Calculated properties

compound; system; method; remark; result
indium zinc oxide (amorphous, 5 In per 1 Zn); "In atom (bonded to 6 O; 3.02 Å from the defect) at an O vacancy holding two H (charge 0; as two H on metals; the missing O was bonded to 3 In; nearest metals In at 1.8 Å, In at 2.2 Å, In at 2.3 Å, In at 3.1 Å and In at 3.3 Å)"; r2SCAN meta-GGA; "such values missed their lab check, which had only other elements; a learned potential made the glass; includes a lasting rearrangement of the glass"; "¹¹⁵In quadrupolar coupling constant C_Q -224 MHz; EFG asymmetry parameter η 0.73"
zinc-blende GaP; Ga-site Pd (Pd(Ga)), net spin 3 μB at charge 0 and 2 μB at charge -1; r2SCAN meta-GGA; "the spin is unsure; such values missed their lab check"; "reorganisation energy λ for q = 0, starting at the q = -1 equilibrium geometry 0.17 eV; dimensionless Huang–Rhys coupling constant S for the defect relaxing in charge state 0 from its charge -1 geometry 10; effective phonon energy at charge 0, 0/-1 configuration coordinate 15 meV; reorganisation energy λ for q = -1, starting at the q = 0 equilibrium geometry 0.16 eV; dimensionless Huang–Rhys coupling constant S for the defect relaxing in charge state -1 from its charge 0 geometry 9.7; effective phonon energy at charge -1, 0/-1 configuration coordinate 15 meV"
indium gallium oxide (amorphous, 1 In per 1 Ga); "O atom (neighbours Ga at 1.89 Å (which has 4 O), Ga at 1.93 Å (4 O), Ga at 1.94 Å (4 O); 2.34 Å from the defect) at an O vacancy (charge 0; the missing O was bonded to 2 In and 2 Ga; nearest metals In at 2.0 Å, Ga at 2.0 Å, Ga at 2.4 Å, In at 2.9 Å and In at 3.4 Å)"; LAK with a full core hole on r2SCAN geometries; "such values missed their lab check; a learned potential made the glass"; "ΔE_onset (O K-edge XAS, relative to the same atom without the defect) -0.15 eV; O K-edge absorption centroid shift relative to the same atom without the defect -0.59 eV"
Si(001)-2x1 with a chemisorbed H layer; gain peak (mostly the symmetric B-H stretch of BH2 bonded to Ge and Si) in the infrared difference spectrum (after less before, reacting groups only, field normal to the surface, 20 cm-1 line width) of the step BH3(g) + H* → BH2* + H2(g) (at a surface Ge atom next to Si), 2.4 nm² cell; r2SCAN+rVV10; "not checked against measurements; the product may have lower forms"; IR intensity increase ΔI per cell, as one line of the same peak height 3.7 km/mol
gas-phase reaction TiBr4 + CH3SH → Ti(CH3S)Br3 + HBr; -; transition-state theory with Eckart tunneling on PW6B95-D3(BJ)//ωB97X-D3(BJ); the same calculation in ωB97M-V missed its lab check on rates; "log₁₀[k∞(100 °C)/(cm³ molec⁻¹ s⁻¹)] -23.8; log₁₀[k∞(200 °C)/(cm³ molec⁻¹ s⁻¹)] -21.7; log₁₀[k∞(300 °C)/(cm³ molec⁻¹ s⁻¹)] -20.2; log₁₀[k∞(400 °C)/(cm³ molec⁻¹ s⁻¹)] -19.2"
uncovered GaN (10-10) crystal face; "etch step *GaBr + HBr(g) → *GaBr-Br + H (on 1 N), where Br is shared with Ga (HBr splitting its H-Br bond; once the site has reacted with 1 HBr), 0.99 nm² cell"; RPBE//r2SCAN+rVV10; not checked against measurements; reactant adsorption energy (negative if bound) -0.21 eV
indium gallium oxide (amorphous, 1 In per 5 Ga); Ga atom (bonded to 6 O at 1.88 to 2.10 Å), defect-free, quenched sample 4; HSE06 on r2SCAN geometries; "such values missed their lab check; a learned potential made the glass"; ⁷¹Ga quadrupole coupling constant (C_Q) 11.2 MHz
breaking of the Si-N bond by OH⁻(aq) in SiN_x modeled as the cluster Si(NH2)3-NH2; 6 further explicit waters, etchant at 1 mol/L, associative path; LC-ωPBE-D3(BJ)/SMD//B3LYP-D4; "this method missed its lab check; the change with temperature is unreliable; ωB97M-V's Si-N barriers are far below those from measured etch rates"; log10 of the Eyring rate constant per bond (s⁻¹) at 80 °C and 1 M etchant 3.7
antipolar orthorhombic (Pbca) HfO2 with Ca on 6.25% of the cation sites and compensating vacancies on 3.12% of the O sites; clamped to the polar phase's (111) plane at 0% biaxial strain, in its own lowest orientation, one quasi-random Hf30Ca2O62 cell; r2SCAN meta-GGA; not checked against measurements; "minimum pseudocubic lattice parameter 5.015 Å; bpc (apc ≤ bpc ≤ cpc) 5.104 Å; largest pseudocubic lattice parameter 5.253 Å"
bare β-Ga2O3 (010) surface; "Zr atom (in Cl3Zr; bonded to 3 Cl, and to 3 O of the surface) of reacted ZrCl4 (split into Cl3Zr (on Ga and O) and Cl (on Ga)), coverage 0.73 per nm²"; r2SCAN ΔSCF on r2SCAN+rVV10 geometries; "not checked against measurements; the surface is metastable, as it has a lower form; other products may be lower; less sure for a transition metal in a compound"; "Zr 3d5/2 BE shift from Zr with 4 bonded Cl neighbors in ZrCl4 vapor -1.85 eV; initial-state Zr 3d5/2 chemical shift referenced to Zr bonded to 4 Cl atoms in the free ZrCl4 molecule -0.80 eV; final-state contribution to the Zr 3d5/2 core-level shift relative to Zr bonded to 4 Cl in gas-phase ZrCl4 -1.05 eV"
amorphous Si2N2O with 1.7 NH2, 3.4 OH and 3.4 NH per nm²; "Cl atom (bonded to B; one of 3 alike) of intact adsorbed BCl3, coverage 0.85 per nm²"; PBEsol ΔSCF on r2SCAN+rVV10 geometries; "not checked against measurements; one small patch, and a learned potential made the glass; the surface is metastable, as it has a lower form; a bond of the surface opens"; chemical shift ΔEb of the chlorine 2p3/2 binding energy relative to chlorine bonded to boron in BCl3 vapour -3.55 eV
Sn substituting for Ni at the coincidence interface of NiAl(110) with O-terminated α-quartz SiO2(0001); substituting on the most open Ni site, one solute atom per 1.74 nm², matched at 15:8 surface cells, rotated by 30°, SiO2 strained by 2.9% and 0.8%; r2SCAN meta-GGA; "not checked against measurements; an idealized interface, with no sites tried inside the SiO2; the partner has distorted"; segregation energy relative to a substitutional site in bulk NiAl (negative = favorable segregation) -3.25 eV
Si3N4/Si(111) interface; "N vacancy (charge 0; spin moment 1 μB; 4.2 Å into the amorphous Si3N4 from the interface; nearest its centre are Si at 1.3 Å, Si at 1.7 Å and N at 2.4 Å) in a stack"; PBEsol on HSE06 geometries; "atoms' shifts narrowly missed their lab check; one small model of the interface; atoms move off their sites"; "defect-induced initial-state N 1s core-level shift for one atom 3.4 Å from the defect center -0.24 eV; defect-induced initial-state N 1s core-level shift for one atom 3.5 Å from the defect center -0.06 eV; defect-induced initial-state Si 2p core-level shift for one atom 3.5 Å from the defect center -0.53 eV"
gaseous SeCl2; name: selenium dichloride; binary-encounter-Bethe (BEB) theory on G0W0 levels//ωB97X-D3(BJ); not checked against measurements; electron energy at the ionization cross section maximum 64 eV
clean wurtzite ZnO(10-10); "C atom (in C2H6Al; bonded to 3 H and Al, and to Zn of the surface) of the adsorbed product of the step AlMe3 → AlMe2* + Me*, coverage 0.75 per nm²"; r2SCAN on r2SCAN+rVV10 geometries; the product may have lower forms; "Q_Bader of C (ground state) -0.74 e; Bader atomic charge q(C) in the core-hole final state, hole charge counted -1.37 e; Bader electrons gained by the adsorbate upon core-hole creation (overestimates the charge transfer) 0.20"
fluorinated α-Al2O3(0001), with 15.3 bridging F per nm², then modified (O replaced by 2 F: 1.5 per nm²); recoil ejection of AlF2 from the surface, kick along the outward normal to the group AlF2 as a whole, which has 3 Al-F bonds to the surface and whose Al lies 1.10 Å below the highest atom, 1.37 nm² cell at 0 K; RPBE on r2SCAN geometries; not checked against measurements; neutral AlF2 removal energy at frozen geometry 7.17 eV